DFT results

SiN (Pnnm)
functional: LDA
mean clamped-ion dielectric constant: 5.291
directionally averaged long-wavelength refractive index: 2.300
lab value: SiN (phase not stated): refractive index = 2.2 (at 1550 nm, LPCVD film, nominal composition)

Y3Hg2Ga (P4/mmm), on the lattice of Y3Au2Ga
functional: HSE06
remark: without LO-TO splitting
highest optical phonon frequency at Γ: 173 1/cm